Calculated properties

According to DFT (r2SCAN), interstitial hydrogen in amorphous tin zinc oxide (Sn:Zn = 1:2) (mean over O sites bonded to 1 Sn + 2 Zn) (remark: a learned potential made the glass; not checked against measurements) has an energy relative to the average O site (charge +1) of -0.23 eV.